{"formula": "ZnCdS2 (100) surface", "sg": "Pna21, #33", "case": "10.2-Å-thick slab", "xc": "HISS", "ionization potential [eV]": 6.95}